Simulation summary

transition state of the gas-phase oxidative addition Ru(chd)(CO)2 + PH3 → RuH(PH2)(chd)(CO)2, singlet path, step 2 of 2; chd: 1,3-cyclohexadiene / ωB97X-D3(BJ) / P-H distance (bond that the reaction breaks): 2.05 Å / P-H Mayer bond order (bond that the reaction breaks): 0.24 / Ru-P distance (bond that the reaction forms): 2.45 Å / Ru-P Mayer bond order (bond that the reaction forms): 0.80 / Ru-H distance (bond that the reaction forms): 1.61 Å / Ru-H Mayer bond order (bond that the reaction forms): 0.64